Simulation summary

rock-salt lead(II) telluride in No. 225, Ru(Pb), 1 of 16 replaced by DFT-PBEsol (remark: doubtful: two programs disagree under PBEsol) => substitutional energy 2.70 eV
Sc₂GeS in No. 166, Cl(S), 1 of 7 replaced by DFT-PBEsol => substitutional energy 0.91 eV
LiCaSb in No. 62, Cd(Li), 1 of 8 replaced by DFT-PBEsol => substitutional energy 1.36 eV
Mg₉LaY₂ in No. 166, K(La), 1 of 4 replaced by PET-MAD-S 1.6 (machine-learned potential) => substitutional energy 1.27 eV
gold in No. 12, Cu(Au) (site 2 of 2), 1 of 27 replaced by DFT-r2SCAN => substitutional energy 0.00 eV
CuIn₂AsS₂ in No. 119, Cl(S), 1 of 10 replaced by PET-OMAD-S (machine-learned potential) => substitutional energy 0.16 eV
Y4N3 in Pm-3m, C substituting for N, 1 in 24 by DFT-r2SCAN (remark: doubtful) => substitutional energy 2.63 eV
L12 TiPd₃, Fe(Ti), 1 of 8 replaced by DFT-r2SCAN (remark: doubtful) => substitutional energy 1.59 eV
Ba2ThAg2Se5 in C2/m, Rb substituting for Ba, 1 in 6 by DFT-r2SCAN (remark: doubtful) => substitutional energy 2.92 eV
AlB4P3As2 in R3m, Ge substituting for P (site 1 of 3), 1 in 12 by DFT-PBEsol => substitutional energy 1.25 eV
Ge₃Si₅ in No. 115, Al(Si) (next to 2 Ge and 2 Si), 1 of 20 replaced by PET-OMat-S (machine-learned potential) => substitutional energy 0.42 eV
Y₂IrSi in No. 5, Pt(Ir), 1 of 7 replaced by DFT-PBEsol => substitutional energy -0.68 eV
stannite-type Cu₂ZnSiTe₄, Be(Si), 1 of 5 replaced by DFT-r2SCAN (remark: doubtful) => substitutional energy -0.42 eV
CoPt₄Ni₃Si₈ in No. 6, Fe(Pt) (site 1 of 4), 1 of 8 replaced by DFT-PBEsol => substitutional energy 0.41 eV
L12 Pt₃Ag in No. 221, Ca(Ag), 1 of 8 replaced by DFT-HSE06 => substitutional energy -2.30 eV
SnGe2Si5 in I-42m, Sb substituting for Si (next to 4 Si), 1 in 25 by DFT-r2SCAN => substitutional energy 1.22 eV